RPBE//rev-vdW-DF2 run on CH₃I* on Co(0001) (remark: the same calculation in rev-vdW-DF2 missed its lab check on binding energies) finished: harmonic free energy of adsorption at 10 Pa (200 °C) = 0.94 eV, harmonic free energy of adsorption at 10 Pa (300 °C) = 1.16 eV, harmonic free energy of adsorption at 10 Pa (400 °C) = 1.37 eV
rev-vdW-DF2 run on AlClF₂ adsorbate on Al-terminated γ-TiAl (110) (remark: this method missed its lab check on binding energies) finished: harmonic free energy of adsorption at 10 Pa (200 °C) = -0.90 eV, harmonic free energy of adsorption at 10 Pa (300 °C) = -0.64 eV, harmonic free energy of adsorption at 10 Pa (400 °C) = -0.38 eV
RPBE//rev-vdW-DF2 run on Ir(C2H4)2Cp adsorbed on Ir(211) (remark: the same calculation in rev-vdW-DF2 missed its lab check on binding energies; some starts fell apart, so it may be short-lived) finished: harmonic free energy of adsorption at 10 Pa (200 °C) = 0.59 eV, harmonic free energy of adsorption at 10 Pa (300 °C) = 0.93 eV, harmonic free energy of adsorption at 10 Pa (400 °C) = 1.26 eV
optB88-vdW//rev-vdW-DF2 run on CH₂CO* on Mo(321) (remark: the same calculation in rev-vdW-DF2 missed its lab check on binding energies) finished: harmonic free energy of adsorption at 10 Pa (200 °C) = -1.54 eV, harmonic free energy of adsorption at 10 Pa (300 °C) = -1.25 eV, harmonic free energy of adsorption at 10 Pa (400 °C) = -0.98 eV
rev-vdW-DF2 run on TaCl3 adsorbed on Si-terminated TaSi2(10-12) (remark: this method missed its lab check on binding energies; the surface itself rearranges) finished: harmonic free energy of adsorption at 10 Pa (200 °C) = -2.90 eV, harmonic free energy of adsorption at 10 Pa (300 °C) = -2.63 eV, harmonic free energy of adsorption at 10 Pa (400 °C) = -2.35 eV
RPBE//rev-vdW-DF2 run on RuOF₄* on Ru(0001) (remark: the same calculation in rev-vdW-DF2 missed its lab check on binding energies) finished: harmonic free energy of adsorption at 10 Pa (200 °C) = -1.65 eV, harmonic free energy of adsorption at 10 Pa (300 °C) = -1.38 eV, harmonic free energy of adsorption at 10 Pa (400 °C) = -1.11 eV
optB88-vdW//rev-vdW-DF2 run on CH₃CH₂NHCH₃ adsorbed on Ni-terminated δ-Ni₂Si(100) (axes b < a < c) (remark: the same calculation in rev-vdW-DF2 missed its lab check on binding energies) finished: harmonic free energy of adsorption at 10 Pa (200 °C) = -0.28 eV, harmonic free energy of adsorption at 10 Pa (300 °C) = -0.02 eV, harmonic free energy of adsorption at 10 Pa (400 °C) = 0.24 eV
rev-vdW-DF2 run on CH3NH2 adsorbed on Al/Co-terminated CoAl(110) (remark: this method missed its lab check on binding energies) finished: harmonic free energy of adsorption at 10 Pa (200 °C) = 0.17 eV, harmonic free energy of adsorption at 10 Pa (300 °C) = 0.42 eV, harmonic free energy of adsorption at 10 Pa (400 °C) = 0.67 eV
rev-vdW-DF2 run on Al(N(CH3)2)2(EtCp) adsorbed on Al-terminated RuAl(100) (remark: this method missed its lab check on binding energies) finished: harmonic free energy of adsorption at 10 Pa (200 °C) = -1.56 eV, harmonic free energy of adsorption at 10 Pa (300 °C) = -1.19 eV, harmonic free energy of adsorption at 10 Pa (400 °C) = -0.82 eV
optB88-vdW//rev-vdW-DF2 run on Ti(CH3)2Cp2 adsorbed on Al-terminated Al3Ti(110) (remark: the same calculation in rev-vdW-DF2 missed its lab check on binding energies; some starts fell apart, so it may be short-lived) finished: harmonic free energy of adsorption at 10 Pa (200 °C) = 0.59 eV, harmonic free energy of adsorption at 10 Pa (300 °C) = 0.86 eV, harmonic free energy of adsorption at 10 Pa (400 °C) = 1.12 eV
r2SCAN+rVV10//rev-vdW-DF2 run on N(CH₃)₃* on Ni(111) (remark: the same calculation in rev-vdW-DF2 missed its lab check on binding energies) finished: harmonic free energy of adsorption at 10 Pa (200 °C) = 0.00 eV, harmonic free energy of adsorption at 10 Pa (300 °C) = 0.25 eV, harmonic free energy of adsorption at 10 Pa (400 °C) = 0.50 eV
optB88-vdW//rev-vdW-DF2 run on AlI₃ adspecies on the Al termination of Al₃Ta(110) (remark: the same calculation in rev-vdW-DF2 missed its lab check on binding energies) finished: harmonic free energy of adsorption at 10 Pa (200 °C) = -1.26 eV, harmonic free energy of adsorption at 10 Pa (300 °C) = -0.99 eV, harmonic free energy of adsorption at 10 Pa (400 °C) = -0.73 eV
rev-vdW-DF2 run on SiH3I adsorbed on Si-terminated NiSi2(111) (remark: this method missed its lab check on binding energies) finished: harmonic free energy of adsorption at 10 Pa (200 °C) = 0.77 eV, harmonic free energy of adsorption at 10 Pa (300 °C) = 1.00 eV, harmonic free energy of adsorption at 10 Pa (400 °C) = 1.22 eV
r2SCAN+rVV10//rev-vdW-DF2 run on BHCl₂* on W(110) (remark: the same calculation in rev-vdW-DF2 missed its lab check on binding energies) finished: harmonic free energy of adsorption at 10 Pa (200 °C) = -1.48 eV, harmonic free energy of adsorption at 10 Pa (300 °C) = -1.22 eV, harmonic free energy of adsorption at 10 Pa (400 °C) = -0.95 eV
rev-vdW-DF2 run on NH3 adsorbed on Si-terminated C49-TiSi2(021) (axes a < c < b) (remark: this method missed its lab check on binding energies) finished: harmonic free energy of adsorption at 10 Pa (200 °C) = 0.44 eV, harmonic free energy of adsorption at 10 Pa (300 °C) = 0.67 eV, harmonic free energy of adsorption at 10 Pa (400 °C) = 0.90 eV
r2SCAN+rVV10//rev-vdW-DF2 run on surface-bound CH₃Cl on (210)-oriented TiSi (silicon termination, axial lengths b < c < a) (remark: the same calculation in rev-vdW-DF2 missed its lab check on binding energies) finished: harmonic free energy of adsorption at 10 Pa (200 °C) = 0.34 eV, harmonic free energy of adsorption at 10 Pa (300 °C) = 0.56 eV, harmonic free energy of adsorption at 10 Pa (400 °C) = 0.78 eV
optB88-vdW//rev-vdW-DF2 run on Sc(Me-amd)Cp2 adsorbed on Al/Sc-terminated Al3Sc(111), Me-amd: N,N'-dimethylacetamidinate (remark: the same calculation in rev-vdW-DF2 missed its lab check on binding energies) finished: harmonic free energy of adsorption at 10 Pa (200 °C) = 0.22 eV, harmonic free energy of adsorption at 10 Pa (300 °C) = 0.53 eV, harmonic free energy of adsorption at 10 Pa (400 °C) = 0.83 eV
rev-vdW-DF2 run on SiCl₃N(CH₃)₂* on Si-terminated PtSi(011) (setting with b < a < c) (remark: this method missed its lab check on binding energies) finished: harmonic free energy of adsorption at 10 Pa (200 °C) = 0.58 eV, harmonic free energy of adsorption at 10 Pa (300 °C) = 0.88 eV, harmonic free energy of adsorption at 10 Pa (400 °C) = 1.17 eV
rev-vdW-DF2 run on MoCl5 adsorbed on Si-terminated Mo5Si3(110) (remark: this method missed its lab check on binding energies) finished: harmonic free energy of adsorption at 10 Pa (200 °C) = -2.37 eV, harmonic free energy of adsorption at 10 Pa (300 °C) = -2.06 eV, harmonic free energy of adsorption at 10 Pa (400 °C) = -1.75 eV
rev-vdW-DF2 run on AlF₃* on Rh(111) (remark: this method missed its lab check on binding energies) finished: harmonic free energy of adsorption at 10 Pa (200 °C) = -0.07 eV, harmonic free energy of adsorption at 10 Pa (300 °C) = 0.17 eV, harmonic free energy of adsorption at 10 Pa (400 °C) = 0.40 eV
optB88-vdW//rev-vdW-DF2 run on N₂* on Pt(111) (remark: the same calculation in rev-vdW-DF2 missed its lab check on binding energies) finished: harmonic free energy of adsorption at 10 Pa (200 °C) = 0.81 eV, harmonic free energy of adsorption at 10 Pa (300 °C) = 1.02 eV, harmonic free energy of adsorption at 10 Pa (400 °C) = 1.24 eV
optB88-vdW//rev-vdW-DF2 run on Al/Ir-terminated IrAl(110) with adsorbed CH₃Cl (remark: the same calculation in rev-vdW-DF2 missed its lab check on binding energies) finished: harmonic free energy of adsorption at 10 Pa (200 °C) = 0.68 eV, harmonic free energy of adsorption at 10 Pa (300 °C) = 0.89 eV, harmonic free energy of adsorption at 10 Pa (400 °C) = 1.11 eV
rev-vdW-DF2 run on Al(N,N'-dimethylacetamidinate)(CH₃)₂ fragment on Al/Ni-terminated NiAl(110), Me-amd: N,N'-dimethylacetamidinate (remark: this method missed its lab check on binding energies) finished: harmonic free energy of adsorption at 10 Pa (200 °C) = 0.32 eV, harmonic free energy of adsorption at 10 Pa (300 °C) = 0.67 eV, harmonic free energy of adsorption at 10 Pa (400 °C) = 1.01 eV
rev-vdW-DF2 run on SiH₃N(C(CH₃)(NCH(CH₃)₂))(CH(CH₃)₂)* on Co/Si-terminated CoSi₂(110) (remark: this method missed its lab check on binding energies; some starts fell apart, so it may be short-lived) finished: harmonic free energy of adsorption at 10 Pa (200 °C) = 0.68 eV, harmonic free energy of adsorption at 10 Pa (300 °C) = 0.97 eV, harmonic free energy of adsorption at 10 Pa (400 °C) = 1.26 eV
optB88-vdW//rev-vdW-DF2 run on Al(pentane-2,4-dionato)I2 adsorbate on RhAl(110) with mixed Al/Rh termination, acac: acetylacetonate (remark: the same calculation in rev-vdW-DF2 missed its lab check on binding energies; an adsorbate has partly split; some starts fell apart, so it may be short-lived) finished: harmonic free energy of adsorption at 10 Pa (200 °C) = -1.57 eV, harmonic free energy of adsorption at 10 Pa (300 °C) = -1.29 eV, harmonic free energy of adsorption at 10 Pa (400 °C) = -1.01 eV
rev-vdW-DF2 run on OCHNCO* on Cu(111) (remark: this method missed its lab check on binding energies) finished: harmonic free energy of adsorption at 10 Pa (200 °C) = 0.49 eV, harmonic free energy of adsorption at 10 Pa (300 °C) = 0.76 eV, harmonic free energy of adsorption at 10 Pa (400 °C) = 1.04 eV
rev-vdW-DF2 run on N/Ti-terminated TiN(100) with adsorbed CH₃Br (remark: this method missed its lab check on binding energies) finished: harmonic free energy of adsorption at 10 Pa (200 °C) = 0.61 eV, harmonic free energy of adsorption at 10 Pa (300 °C) = 0.82 eV, harmonic free energy of adsorption at 10 Pa (400 °C) = 1.03 eV
optB88-vdW//rev-vdW-DF2 run on C₂H₄ on CsCl-structured RuSi(110), mixed Ru/Si termination (remark: the same calculation in rev-vdW-DF2 missed its lab check on binding energies) finished: harmonic free energy of adsorption at 10 Pa (200 °C) = 0.29 eV, harmonic free energy of adsorption at 10 Pa (300 °C) = 0.53 eV, harmonic free energy of adsorption at 10 Pa (400 °C) = 0.77 eV
r2SCAN+rVV10//rev-vdW-DF2 run on MoOBr adsorbed on Si-terminated tetragonal MoSi2(112) (remark: the same calculation in rev-vdW-DF2 missed its lab check on binding energies) finished: harmonic free energy of adsorption at 10 Pa (200 °C) = -4.34 eV, harmonic free energy of adsorption at 10 Pa (300 °C) = -4.04 eV, harmonic free energy of adsorption at 10 Pa (400 °C) = -3.74 eV
rev-vdW-DF2 run on Si/Ti-terminated Ti₅Si₃(0001) with adsorbed SiH₂Cl₂ (remark: this method missed its lab check on binding energies; the program warned about an electronic state; some starts fell apart, so it may be short-lived) finished: harmonic free energy of adsorption at 10 Pa (200 °C) = -1.39 eV, harmonic free energy of adsorption at 10 Pa (300 °C) = -1.13 eV, harmonic free energy of adsorption at 10 Pa (400 °C) = -0.86 eV
RPBE//rev-vdW-DF2 run on SiI3CH3 adsorbed on Si-terminated HfSi(210) (axes b < c < a) (remark: the same calculation in rev-vdW-DF2 missed its lab check on binding energies; an adsorbate has partly split; some starts fell apart, so it may be short-lived) finished: harmonic free energy of adsorption at 10 Pa (200 °C) = 0.57 eV, harmonic free energy of adsorption at 10 Pa (300 °C) = 0.83 eV, harmonic free energy of adsorption at 10 Pa (400 °C) = 1.09 eV
optB88-vdW//rev-vdW-DF2 run on SiI3OCH(CH2N(CH3)2)(CH3) adsorbed on Ni/Si-terminated NiSi(111) (remark: the same calculation in rev-vdW-DF2 missed its lab check on binding energies) finished: harmonic free energy of adsorption at 10 Pa (200 °C) = -0.29 eV, harmonic free energy of adsorption at 10 Pa (300 °C) = 0.03 eV, harmonic free energy of adsorption at 10 Pa (400 °C) = 0.35 eV